DFT results

[ωB97M-V//r2SCAN+rVV10] hydroxylated m-HfO₂(1̄11) (2.3 terminal OH/nm², 2.3 bridging OH/nm²), reaction O-H* + HfCp(NMe2)3 → O-Hf(NMe2)3* + CpH (HfCp(NMe2)3 = (cyclopentadienyl)tris(dimethylamido)hafnium), 1.31 nm² cell (remark: not checked against measurements; the gaseous product is hardly bound there): reaction energy with the products still adsorbed, referenced to the separated reactants = -1.82 eV
[optB88-vdW//r2SCAN+rVV10] bare (110) face of tungsten, reaction [C2H3O2]* + WF6 → F* + [C2H3O2]WF5* at a full inhibitor layer of acetic acid (bound by AcOH → C2H3O2* + ½ H2; 7.4 per nm²), less one molecule per cell,, 1.48 nm² cell (remark: not checked against measurements; a higher saddle may lie on the way; an unconfirmed saddle): apparent barrier (transition state vs. separated reactants) = 1.77 eV
[transition-state theory on rev-vdW-DF2//r2SCAN+rVV10] TiN(111), with a full layer of O in the places of the next N, and H on one O in three, carrying the product of O-H* + MoCp2H2 → O-MoH(C5H5)2* + H2, reaction MoH(C5H5)2* + H2 → MoH2(C5H5)2* + H* (with that H on an atom that held the fragment), 0.93 nm² cell, gas at 10 Pa (remark: not checked against measurements; a product has no bond to the surface, and might desorb; a structure isn't fully relaxed; other bonds change too; the precursor's own reaction is doubtful; the reference surface relaxed to a lower form): log10(k_rev/s⁻¹) at 250 °C = -10.3
[transition-state theory on ωB97M-V//r2SCAN+rVV10] methylated amorphous SiO₂ with 2.8 × 10¹⁴ Si-CH₃/cm² and 1.4 × 10¹⁴ OH/cm² (SiOCH model), reaction [C2H3O2]* + Ru(PhEt)(Et-chd) → [C2H3O2]Ru(PhEt)* + Et-chd (Ru(PhEt)(Et-chd) = (1-ethyl-1,4-cyclohexadiene)(ethylbenzene)ruthenium) at a full inhibitor layer of acetic acid (bound by AcOH + OH* → C2H3O2* + H2O; 0.7 per nm²), 1.45 nm² cell, gas at 10 Pa (remark: not checked against measurements; crowded by its periodic images; no saddle was found; one patch of a glass that a learned potential made; the products lie above the transition state; the slab may have a lower form; with estimated vibrations): log10 of the site-normalised net rate (s⁻¹) at 150 °C, parallel reactions not considered = -26.5, log10 of the site-normalised net rate (s⁻¹) at 250 °C, parallel reactions not considered = -20.6, log10 of the site-normalised net rate (s⁻¹) at 350 °C, parallel reactions not considered = -16.6